First-principles data

| Formula | Symmetry | Case | Theory | Remark | Result |
|---|---|---|---|---|---|
| the reaction CHCHCCH* → C2H2* + CHC* on Hf/N-terminated HfN(100) | - | - | RPBE//rev-vdW-DF2 | - | reaction barrier measured from the adsorbed reactant 1.43 eV |
| cubic platinum dialuminide (PtAl<sub>2</sub>) | Fm-3m, #225 | nickel-for-platinum substitution | optB86b-vdW on r²SCAN geometries | not checked against measurements | solution energy of Ni relative to bulk Ni and bulk Pt 1.35 eV |